First-principles data

Crystal & Space group & Case & Functional & Result \\
\hline
Cu & Fm$\bar{3}$m & pair of substitutional Mn and Si atoms on the Cu sublattice, 108-site supercell, 2.60 Å apart, on lattice sites 2.53 Å apart, sharing 4 host neighbours & DFT (r2SCAN) & change in the relaxation volume on pairing -0.3 Å³; largest displacement of a host atom 0.05 Å; Bader charge of Mn 0.70 e; shortest Mn-Cu distance 2.55 Å; displacement of Mn off the lattice site 0.02 Å; Bader charge of Si 0.02 e \\
Ru & P6$_{3}$/mmc & defect pair of silicon and off-center chlorine, each replacing one ruthenium atom,, 96-site supercell, 3.16 Å apart, on lattice sites 2.65 Å apart, sharing no host neighbours, Cl beside 3 Ru & DFT (r2SCAN) & change in the relaxation volume on pairing 0.0 Å³; largest displacement of a host atom 0.09 Å; Bader charge of Si 0.29 e; shortest Si-Ru distance 2.60 Å; displacement of Si off the lattice site 0.07 Å; Bader charge of Cl -0.48 e \\